DFT results

- Zn2SnO4 (P4122) doped with 1.5×10^21 cm^-3 Si on Zn sites (6.25% substitution), supercell with periodic neutral dopants, first shell 4 O, lattice vectors of the undoped host (r2SCAN), local symmetry 2: DFT (r2SCAN) (remark: not checked against measurements; another form is close in energy, and other methods may prefer it) average distance from Si to its nearest neighbors 1.668 Å, shortest distance from Si to an atom in its first coordination shell 1.660 Å, maximum nearest-neighbour distance of Si 1.676 Å, Si off-center displacement 0.02 Å, average distance from the original host atom to its nearest neighbors before substitution 1.994 Å, average linear lattice expansion if the cell were free to relax 0.263 %